With DFT (PBEsol), we obtain for Fe₂Mn₅ (100) (C2/c) (thickness t = 10.7 Å) (remark: doubtful) a density of states N(E) averaged over approximately EF ± 0.2 eV of 1.096 states/eV per atom, a spin polarization around the Fermi energy of -9.32 % and a maximum spin magnetic moment on a single atom of 3.128 Bohr magnetons.
With DFT (r2SCAN), we obtain for a (100) film of Na3CrO4 (about 10 Å thick (on the ordered crystal's own axes), with S for the outermost O) a VBM depth below vacuum of 4.77 eV.
With PET-MAD-S 1.6 (machine-learned potential), we obtain for Au3CuGa2 (Pmmn) a formation energy per atom of -0.12 eV atom⁻¹.
Calculations on CaGePt₂Si (100) (P4/nmm) (thickness t = 10.6 Å) with vdW-DF3-opt2 yield a density of states N(E) averaged over approximately EF ± 0.2 eV of 0.414 states/eV per atom.
With r2SCAN+rVV10, we obtain for a neutral C antisite on the Si site (C(Si)) in CMn₂Sc₂Si₂ (I4/mmm) (35-atom supercell, elemental reference states) (remark: doubtful: it includes the strain energy of another functional's geometry) a defect formation energy of 1.67 eV.
Calculations on MnZn4Ga8 (Immm) with DFT (r2SCAN) (remark: doubtful: the cell and its end members may not have kept one structure) yield a mixing energy relative to MnGa₁₂ and MnZn₁₂ in the Im3̄ structure of -8.071 meV atom⁻¹.
With mBEEF, we obtain for the (110) surface of MnFe3Co (Imm2) (7.9 Å film) a density of states N(E) averaged over approximately EF ± 0.2 eV of 1.208 states/eV per atom, a spin polarization around the Fermi energy of -43.84 % and a maximum spin magnetic moment on a single atom of 3.414 Bohr magnetons.
Calculations on the (10-10) surface of Pt2AuSn6 (P-31m) (11.5 Å film) with DFT (PBEsol) yield a density of states N(E) averaged over approximately EF ± 0.2 eV of 0.514 states/eV per atom.
With DFT (r2SCAN), we obtain for a Pd-for-Rh substitution (Pd(Rh)) in Ga₃Rh₂Sr₂ (C2/m) (1-in-8 replacement) (remark: doubtful: the cells may differ in a second way, such as a distortion that only some of them made, so their differences needn't come from the stated change) an energy of substitution of -0.15 eV.
With DFT (PBEsol), we obtain for Fe substituting for Co in TaRuCoAl (F-43m) (1 in 8) a density of states N(E) averaged over approximately EF ± 0.4 eV of 0.552 states/eV per atom, a spin polarization around the Fermi energy of 40.45 %, a net spin magnetic moment per cell of 6.548 Bohr magnetons and a maximum spin magnetic moment on a single atom of 0.964 Bohr magnetons.
Calculations on CsPdRbSe₂ (010) (Imm2) (thickness t = 11.4 Å) with DFT (r2SCAN) yield a specific surface energy of 0.45 J m-2.
With hybrid DFT (HSE06), we obtain for PbSnSSe (R3m) a theoretical electronic gap between occupied and empty levels of 0.095 eV.